compound & space group & system & method & remark & result \\
\hline
GaInCu$_2$Te$_2$Se$_2$ & C2, No. 5 & Si dopant on a Ga site & HSE06 & - & trap level E$_t$ − E$_v$ (0/+) 0.97 eV; trap depth E$_c$ − E$_t$ (0/+) 0.00 eV \\
OsSbSe & P2$_1$/c, No. 14 & F dopant on a Se site & r²SCAN with HSE06 band edges & - & trap level E$_t$ − E$_v$ (0/+) 0.83 eV; trap depth E$_c$ − E$_t$ (0/+) 0.96 eV; trap level E$_t$ − E$_v$ (−/0) 0.89 eV; trap depth E$_c$ − E$_t$ (−/0) 0.90 eV \\
GeTa$_2$O$_6$ & Cc, No. 9 & N dopant on an O site, site 4a at 0.42 0.42 0.08 & HSE06 & further charges may be stable & trap level E$_t$ − E$_v$ (2+/3+) 0.55 eV; trap depth E$_c$ − E$_t$ (2+/3+) 2.75 eV; trap level E$_t$ − E$_v$ (+/2+) 0.63 eV; trap depth E$_c$ − E$_t$ (+/2+) 2.67 eV; trap level E$_t$ − E$_v$ (−/+) 0.97 eV; trap depth E$_c$ − E$_t$ (−/+) 2.32 eV \\
LuAG & Ia$\bar{3}$d, No. 230 & Al interstitial & DD-RSH-CAM & further charges may be stable & trap level E$_t$ − E$_v$ (2+/3+) 6.42 eV; trap depth E$_c$ − E$_t$ (2+/3+) 2.11 eV; trap level E$_t$ − E$_v$ (+/2+) 6.61 eV; trap depth E$_c$ − E$_t$ (+/2+) 1.92 eV \\
2H-tungsten diselenide & - & P dopant on a Se site complexed with the W vacancy & r2SCAN & P_Se–v_W(-3) may not be converged; P_Se–v_W can rearrange into a lower defect & trap level E$_t$ − E$_v$ (3−/2−) 1.18 eV \\
Bi$_2$WO$_{10}$Te$_2$ & C2/c, No. 15 & Co dopant on a Te site & HSE06 & - & trap level E$_t$ − E$_v$ (0/3+) 0.15 eV; trap depth E$_c$ − E$_t$ (0/3+) 3.76 eV; trap level E$_t$ − E$_v$ (−/0) 0.41 eV; trap depth E$_c$ − E$_t$ (−/0) 3.50 eV; trap level E$_t$ − E$_v$ (2−/−) 1.72 eV; trap depth E$_c$ − E$_t$ (2−/−) 2.18 eV \\
TiGeTe$_6$ & C2/m, No. 12 & N dopant on a Te site, site 4i at 0.37 0 0.54 & r²SCAN+rVV10 with HSE06 band edges & - & trap level E$_t$ − E$_v$ (−/0) 0.01 eV; trap depth E$_c$ − E$_t$ (−/0) 0.55 eV \\
BeLiN & P2$_1$/c, No. 14 & Co dopant on a Li site & HSE06 & - & trap level E$_t$ − E$_v$ (0/+) 2.17 eV; trap depth E$_c$ − E$_t$ (0/+) 1.73 eV; trap level E$_t$ − E$_v$ (−/0) 3.86 eV; trap depth E$_c$ − E$_t$ (−/0) 0.04 eV \\